Simulation summary

* AgCF$_3$O$_3$S (R$\bar{3}$), ultrathin sheet, number of layers: 2: r²SCAN+D3(BJ) average nearest-neighbor distance ⟨d$_{NN}$⟩ 1.517 angstrom, distance between the outermost atomic planes 19.60 angstrom, mean interlayer d-spacing 11.04 angstrom
* MgRh$_2$W (110) (P4/mmm), 10.1 Å slab: DFT-r2SCAN average nearest-neighbor distance ⟨d$_{NN}$⟩ 2.619 angstrom, distance between the top and bottom atomic planes of the slab 8.756 angstrom, smallest interatomic separation 2.493 angstrom
* Sr3Si2As4 (C2/c), (001) surface, 9.3 Å film: DFT-r2SCAN average nearest-neighbor distance ⟨d$_{NN}$⟩ 2.591 angstrom, distance between the top and bottom atomic planes of the slab 6.543 angstrom, smallest interatomic separation 2.266 angstrom
* GePd$_5$RuSi$_2$ (110) (Amm2), 6.9 Å slab: DFT-r2SCAN average nearest-neighbor distance ⟨d$_{NN}$⟩ 2.367 angstrom, distance between the top and bottom atomic planes of the slab 6.315 angstrom, smallest interatomic separation 2.232 angstrom
* C$_2$SiTi (11$\bar{2}$0) (R3m), 7.9 Å slab: DFT-r2SCAN average nearest-neighbor distance ⟨d$_{NN}$⟩ 1.897 angstrom, distance between the top and bottom atomic planes of the slab 6.310 angstrom, smallest interatomic separation 1.778 angstrom
* MgSn$_2$ (110) (C2/m), 12.3 Å slab: DFT-PBEsol average nearest-neighbor distance ⟨d$_{NN}$⟩ 2.984 angstrom, distance between the top and bottom atomic planes of the slab 11.03 angstrom, smallest interatomic separation 2.880 angstrom
* CsPdTe (C2/m), (010) surface, 4.6 Å film: DFT-r2SCAN average nearest-neighbor distance ⟨d$_{NN}$⟩ 2.898 angstrom, distance between the top and bottom atomic planes of the slab 2.966 angstrom, smallest interatomic separation 2.527 angstrom
* RuCo2Ni2Al5 (Amm2), (010) surface, 6.0 Å film: DFT-PBEsol average nearest-neighbor distance ⟨d$_{NN}$⟩ 2.445 angstrom, distance between the top and bottom atomic planes of the slab 4.247 angstrom, smallest interatomic separation 2.382 angstrom
* Ti4InGeC2 (P-6m2), (11-20) surface, 7.7 Å film: DFT-r2SCAN average nearest-neighbor distance ⟨d$_{NN}$⟩ 2.234 angstrom, distance between the top and bottom atomic planes of the slab 6.152 angstrom, smallest interatomic separation 1.983 angstrom
* GaSnTi$_4$ (11$\bar{2}$0) (P$\bar{6}$m2), 4.6 Å slab: DFT-r2SCAN average nearest-neighbor distance ⟨d$_{NN}$⟩ 2.731 angstrom, distance between the top and bottom atomic planes of the slab 3.174 angstrom, smallest interatomic separation 2.694 angstrom
* Mn$_6$SiV$_5$ (010) (Cmmm), 18.0 Å slab: DFT-PBEsol (remark: doubtful) average nearest-neighbor distance ⟨d$_{NN}$⟩ 2.407 angstrom, distance between the top and bottom atomic planes of the slab 16.08 angstrom, smallest interatomic separation 2.355 angstrom
* ordered Ga$_{0.8}$Al$_{0.2}$P (11$\bar{2}$0) (R3m), 5.8 Å slab: DFT-r2SCAN average nearest-neighbor distance ⟨d$_{NN}$⟩ 2.333 angstrom, distance between the top and bottom atomic planes of the slab 4.256 angstrom, smallest interatomic separation 2.311 angstrom
* CsF$_2$Tl (001) (C2/m), 10.8 Å slab: DFT-HSE06 average nearest-neighbor distance ⟨d$_{NN}$⟩ 2.464 angstrom, distance between the top and bottom atomic planes of the slab 10.89 angstrom, smallest interatomic separation 2.265 angstrom
* Au5CuSn6 (P-31m), (11-20) surface, 11.2 Å film: DFT-r2SCAN average nearest-neighbor distance ⟨d$_{NN}$⟩ 2.724 angstrom, distance between the top and bottom atomic planes of the slab 9.632 angstrom, smallest interatomic separation 2.626 angstrom
* SrYCuS3 (P21/m), (010) surface, 7.7 Å film: DFT-r2SCAN average nearest-neighbor distance ⟨d$_{NN}$⟩ 2.481 angstrom, distance between the top and bottom atomic planes of the slab 7.103 angstrom, smallest interatomic separation 2.200 angstrom
* Cd3Zn2S3Te2 (I-4m2), (100) surface, 8.4 Å film: DFT-HSE06 average nearest-neighbor distance ⟨d$_{NN}$⟩ 2.474 angstrom, distance between the top and bottom atomic planes of the slab 7.372 angstrom, smallest interatomic separation 2.295 angstrom
* marcasite-type OsTe$_2$ (010), 16.0 Å slab: DFT-r2SCAN average nearest-neighbor distance ⟨d$_{NN}$⟩ 2.608 angstrom, distance between the top and bottom atomic planes of the slab 14.70 angstrom, smallest interatomic separation 2.508 angstrom
* ordered InTe$_{0.5}$Se$_{0.5}$ (Cm), ultrathin sheet, 1-layer slab: HSE06+D3 average nearest-neighbor distance ⟨d$_{NN}$⟩ 2.716 angstrom, distance between the outermost atomic planes 3.535 angstrom, unit-cell edge length a 4.185 angstrom, b-axis lattice constant 11.18 angstrom
* Mg4Pd5Cu (P4/mmm), (110) surface, 8.9 Å film: DFT-r2SCAN average nearest-neighbor distance ⟨d$_{NN}$⟩ 2.645 angstrom, distance between the top and bottom atomic planes of the slab 7.046 angstrom, smallest interatomic separation 2.578 angstrom
* CaMg2Cu2 (I4/mmm), (100) surface, 6.2 Å film: DFT-r2SCAN average nearest-neighbor distance ⟨d$_{NN}$⟩ 2.626 angstrom, distance between the top and bottom atomic planes of the slab 4.345 angstrom, smallest interatomic separation 2.351 angstrom
* B4P2AsSb (R3m), (11-20) surface, 6.7 Å film: DFT-r2SCAN average nearest-neighbor distance ⟨d$_{NN}$⟩ 1.984 angstrom, distance between the top and bottom atomic planes of the slab 6.215 angstrom, smallest interatomic separation 1.894 angstrom
* scheelite LuNbO$_4$ (001) (I4$_1$/a), 5.4 Å slab: DFT-HSE06 average nearest-neighbor distance ⟨d$_{NN}$⟩ 1.901 angstrom, distance between the top and bottom atomic planes of the slab 4.527 angstrom, smallest interatomic separation 1.822 angstrom
* IrTa$_4$ (100) (I4/m), 7.1 Å slab: DFT-r2SCAN average nearest-neighbor distance ⟨d$_{NN}$⟩ 2.689 angstrom, distance between the top and bottom atomic planes of the slab 6.207 angstrom, smallest interatomic separation 2.666 angstrom
* FeRh2Ge (I4/mmm), (100) surface, 5.9 Å film: DFT-PBEsol average nearest-neighbor distance ⟨d$_{NN}$⟩ 2.551 angstrom, distance between the top and bottom atomic planes of the slab 4.087 angstrom, smallest interatomic separation 2.518 angstrom
* Pd2AuCu3 (P4/mmm), (110) surface, 8.6 Å film: DFT-r2SCAN average nearest-neighbor distance ⟨d$_{NN}$⟩ 2.566 angstrom, distance between the top and bottom atomic planes of the slab 6.527 angstrom, smallest interatomic separation 2.525 angstrom
* TaNb9 (P4/mmm), (110) surface, 6.9 Å film: DFT-r2SCAN average nearest-neighbor distance ⟨d$_{NN}$⟩ 2.796 angstrom, distance between the top and bottom atomic planes of the slab 4.610 angstrom, smallest interatomic separation 2.752 angstrom
* BaCa$_2$Sn (001) (Cmcm), 18.0 Å slab: DFT-r2SCAN average nearest-neighbor distance ⟨d$_{NN}$⟩ 3.379 angstrom, distance between the top and bottom atomic planes of the slab 17.09 angstrom, smallest interatomic separation 3.191 angstrom
* GeP (R3m), ultrathin sheet, number of layers: 3: r²SCAN+D3(BJ) average nearest-neighbor distance ⟨d$_{NN}$⟩ 2.334 angstrom, distance between the outermost atomic planes 20.02 angstrom, mean interlayer d-spacing 7.733 angstrom
* InPd$_4$Sc$_2$Zn (10$\bar{1}$0) (R$\bar{3}$m), 5.2 Å slab: DFT-r2SCAN average nearest-neighbor distance ⟨d$_{NN}$⟩ 2.621 angstrom, distance between the top and bottom atomic planes of the slab 3.965 angstrom, smallest interatomic separation 2.520 angstrom
* CaPtSn (10$\bar{1}$0) (P$\bar{6}$2m), 19.1 Å slab: DFT-r2SCAN average nearest-neighbor distance ⟨d$_{NN}$⟩ 2.843 angstrom, distance between the top and bottom atomic planes of the slab 17.82 angstrom, smallest interatomic separation 2.681 angstrom
* PtSr$_2$Zn (100) (P2$_1$/m), 5.8 Å slab: DFT-r2SCAN average nearest-neighbor distance ⟨d$_{NN}$⟩ 2.830 angstrom, distance between the top and bottom atomic planes of the slab 3.487 angstrom, smallest interatomic separation 2.607 angstrom
* AgLuTe$_2$ (100) (P$\bar{4}$2$_1$m), 10.3 Å slab: DFT-HSE06 average nearest-neighbor distance ⟨d$_{NN}$⟩ 2.812 angstrom, distance between the top and bottom atomic planes of the slab 10.48 angstrom, smallest interatomic separation 2.705 angstrom